compound & space group & method & calculated difference between the minimum direct gap and the fundamental gap with the optimally tuned hybrid functional [eV] \\
\hline
Ag$_{2}$ZrBr$_{6}$ & P-31m, #162 & an optimally tuned hybrid (PBE-based, with a spin-orbit correction) & 0.23 \\